First-principles data

PBEsol predicts that Al5NAs2Sb2 [Cm] (at 1 GPa) has a density of states within about 0.2 eV of the Fermi energy of 0.097 states/eV per atom.